Simulation summary

We ran GGA-PBEsol on PtLa₆Se₅ (C2/m, no. 12) (remark: without LO-TO splitting) and found that its maximum zone-center phonon frequency (no LO-TO splitting) is 179 cm-1.